r2SCAN shifted to the HSE06 gap + SOC predicts that PbSnIBr3 (space group No. 63) has a refractive index extrapolated to infinite wavelength of 2.34, an ε∞ of 5.47, a refractive index at 589 nm of 2.60, a static electronic birefringence of 0.081, a birefringence at 589 nm of 0.198 and a direct absorption edge (α = 1 μm⁻¹) of 2.15 eV.
r2SCAN meta-GGA predicts that CeNiSnH (cerium nickel tin hydride) (space group No. 62) has a nickel electric field gradient (Vzz) of -2.54 ×10²¹ V/m², a η of the EFG at Ni of 0.58, a magnitude of e²qQ/h at the Ni site of 9.95 MHz, a highest-frequency Ni NQR line of 5.24 MHz, a tin electric field gradient (Vzz) of 13.1 ×10²¹ V/m² and a η of the EFG at Sn of 0.41.